- CoBO3 (R-3c, no. 167): r²SCAN+U area-averaged γ of the equilibrium crystal shape (ECS) 1.39 J m⁻², percentage of total facet area from the dominant form in the equilibrium morphology 87 %, flatness of the equilibrium crystal habit 1.49, elongation of the Wulff shape 1, sphericity of the Wulff shape 0.83, formation energy E_f of 5 nm NPs -1.785 eV per atom
- Cs2SiTe3 (C2/m, no. 12): r²SCAN+rVV10 area-averaged γ of the equilibrium crystal shape (ECS) 0.20 J m⁻², percentage of total facet area from the dominant form in the equilibrium morphology 42 %, flatness of the equilibrium crystal habit 1.14, elongation of the Wulff shape 1.21, sphericity of the Wulff shape 0.90, formation energy E_f of 5 nm NPs -0.773 eV per atom
- NaFe6Co8Sb2 (P4/mmm): r2SCAN area-averaged γ of the equilibrium crystal shape (ECS) 0.68 J m⁻², percentage of total facet area from the dominant form in the equilibrium morphology 75 %, flatness of the equilibrium crystal habit 5.87, elongation of the Wulff shape 1, sphericity of the Wulff shape 0.58, formation energy E_f of 5 nm NPs -0.018 eV per atom
- LiIrIn2 (Fm-3m, no. 225): r2SCAN area-averaged γ of the equilibrium crystal shape (ECS) 0.96 J m⁻², flatness of the equilibrium crystal habit 1, elongation of the Wulff shape 1, sphericity of the Wulff shape 0.95, formation energy E_f of 5 nm NPs -0.276 eV per atom